Calculated properties

Task: estimate the optB88-vdW//rev-vdW-DF2 result for the reaction Al(Me-amd)(CH3)* → Al(CH3)* + Me-amd* on Al/Cu-terminated η2-CuAl(001) (axes b < c < a) (Me-amd: N,N'-dimethylacetamidinate) (remark: this method puts whole depositions too far uphill).
Answer: reaction energy for separately adsorbed reactants and products 0.51 eV